| formula | space group | system | theory | remark | distance from Al to Si (the 2 nearest Si) [Å] | stretching force constant between Al and Si (the 2 nearest Si) [eV/Å²] | distance from Al to Si (the 3rd to 4th nearest Si) [Å] | stretching force constant between Al and Si (the 3rd to 4th nearest Si) [eV/Å²] | distance from Al to Si (the 5th nearest Si) [Å] | stretching force constant between Al and Si (the 5th nearest Si) [eV/Å²] |
|---|---|---|---|---|---|---|---|---|---|---|
| 4H-silicon carbide | P6_3mc | Al interstitial (Al_i), 4H polytype, charge +1 | hybrid DFT (HSE06) | from a small supercell, whose images affect the defect strongly | 2.35 | 9.7 | 2.39 | 8.4 | 2.46 | 6.3 |